First-principles data

[r²SCAN+rVV10] amorphous InGaZnO4 with 6.9 OH per nm², band of the antisymmetric C-H stretch of CH3 bonded to C (mixed with the antisymmetric C-H stretch of CH2 bonded to C and Zn; 3 modes per cell) at the reacting site after the step O-H* + ZnEt2 → O-ZnEt* + C2H6, 1.2 nm² cell (remark: one small patch, and a learned potential made the glass; noisy force constants; the product may have lower forms): k∥ (Cartesian, interatomic, along the bond) = 29.1 eV/Å², relative contribution of the named vibration to the band = 65 %